Calculated properties

formula	case	method	remark	ground-state q_Bader(Al) [e]	change in Al Bader charge relative to the perfect crystal [e]
sapphire (Al₂O₃)	O vacancy adjacent to O-site F, charge -1, atom: Al with 3 O at 1.96 to 2.12 Å and 1 Al at 2.46 Å, 1.2 Å from the defect	r²SCAN	leaves out electrons in basins with no nucleus	2.03	-0.48